crystal	case	functional	remark	core-level Cl 2p3/2 binding energy (from the vacuum level of the adsorbate-free surface, calibrated to one measured line) [eV]
HfO2(001) (monoclinic, hydroxylated, bridging OH at 7.6 nm⁻²)	Cl atom (bonded to Hf of the surface; accepting an H bond from O) of reacted AlCl3 (split into AlCl2 (on Hf and O) and Cl (on Hf)), surface coverage 0.95 nm⁻²	r2SCAN ΔSCF on r2SCAN+rVV10 geometries	its lab check passed, but had no case like this; other products may be lower	202.66